[r2SCAN+rVV10] SnS2, sheet, two layers, parallel, S over Sn: electron affinity = 5.4 eV